PBE predicts that ordered W0.5Mo0.5NBr in P-6m2, #187 has an electronic density of states near the Fermi level (within about 0.2 eV) of 0.771 states/eV per atom.
WC predicts that ordered Hf0.25Zr0.75N in C2/m, #12 has an electronic density of states near the Fermi level (within about 0.2 eV) of 0.324 states/eV per atom.
r2SCAN gives Ti2InS3 in P-3m1 an electronic density of states near the Fermi level (within about 0.2 eV) of 0.544 states/eV per atom.
PBEsol predicts that Au3In3N2Sb2 in P4mm (at 2 GPa) has an electronic density of states near the Fermi level (within about 0.2 eV) of 0.412 states/eV per atom.
LDA (VWN) gives body-centered cubic K (remark: doubtful: the k-mesh, or the interpolation on it, may be too coarse) an electronic density of states near the Fermi level (within about 0.2 eV) of 0.740 states/eV per atom and a Fermi-surface average of vF of 8.288 10⁵ m/s.
r2SCAN predicts that LiNiH2 in P4/mmm (at 10 GPa) has an electronic density of states near the Fermi level (within about 0.2 eV) of 0.161 states/eV per atom and a Fermi-surface average of vF of 7.590 10⁵ m/s.
PBE predicts that Mg2Pb3As3 in P4mm, #99 (remark: doubtful) has an electronic density of states near the Fermi level (within about 0.2 eV) of 0.464 states/eV per atom.
PBE predicts that ordered PdPtGe0.5Si0.5 in P-6m2, #187 (cell parameters taken from Pd2Ni2GeSi) has an electronic density of states near the Fermi level (within about 0.2 eV) of 0.478 states/eV per atom.
revTPSS predicts that cubic SrMoO3 in Pm-3m, #221 has an electronic density of states near the Fermi level (within about 0.2 eV) of 0.368 states/eV per atom.
TPSS predicts that MnCoS2 in R-3m, #166 (under uniaxial strain of +2% in the [0001] direction, other dimensions fixed) has an electronic density of states near the Fermi level (within about 0.2 eV) of 0.530 states/eV per atom, a Fermi-surface average of vF of 4.287 10⁵ m/s, a degree of spin polarisation around EF of 0.80 % and a largest local spin magnetic moment μ_spin of 3.996 μB.
LDA gives AlB2-type NbB2 in P6/mmm, #191 an electronic density of states near the Fermi level (within about 0.2 eV) of 0.331 states/eV per atom and a Fermi-surface average of vF of 8.384 10⁵ m/s.
LDA predicts that AgGaSSe in Pm has an electronic density of states near the Fermi level (within about 0.2 eV) of 0.356 states/eV per atom.
PBE predicts that NbW2Si6 in Fmmm, #69 has an electronic density of states near the Fermi level (within about 0.2 eV) of 0.271 states/eV per atom.
LDA gives WTiS3Se in P3m1, #156 an electronic density of states near the Fermi level (within about 0.2 eV) of 0.284 states/eV per atom.
PBEsol predicts that BaZrGe2 in Pmn21, #31 (uniaxial [010] strain of -1%) has an electronic density of states near the Fermi level (within about 0.2 eV) of 0.610 states/eV per atom, a strain energy of 0.765 meV/atom and a uniaxial stress (tension positive) of -0.896 GPa.
PBE gives TaMoN2 in P-6m2, #187 (at 2 GPa) an electronic density of states near the Fermi level (within about 0.2 eV) of 0.403 states/eV per atom.